Calculated properties

With DFT (LDA), we obtain for In5P4Sb [I-4m2] (remark: without LO-TO splitting) an ω_max(Γ) of 325 1/cm. Calculations on Cu3Au-type VIr3 (at p = 9 GPa) with DFT-r2SCAN (remark: without LO-TO splitting) yield an ω_max(Γ) of 194 1/cm. Calculations on Sc3SeS2 [Immm] with DFT-HSE06 (remark: without LO-TO splitting) yield an ω_max(Γ) of 346 1/cm. With EAM (force field), we obtain for gamma-TiCu ((110) in-plane biaxial strain of +3%, no out-of-plane cell relaxation) (remark: without LO-TO splitting) an ω_max(Γ) of 242 1/cm. Calculations on SrMgPdSi2 [No. 119] with DFT-PBEsol (remark: without LO-TO splitting) yield an ω_max(Γ) of 386 1/cm. With DFT-PBEsol, we obtain for InTe [No. 225] ((111) biaxial strain, ε = +2.4%) (remark: without LO-TO splitting) an ω_max(Γ) of 86 1/cm. Calculations on MoCu2Au2 [No. 164] with DFT-r2SCAN (remark: without LO-TO splitting) yield an ω_max(Γ) of 238 1/cm. Calculations on trigonal silver dicyanamide (AgC2N3) with DFT-PBEsol (remark: without LO-TO splitting) yield an ω_max(Γ) of 2376 1/cm.